Simulation summary

Formula & Symmetry & Functional & Energy of formation [eV per atom] \\
\hline
InRh$_2$Fe & #225 & PBEsol & -0.2 \\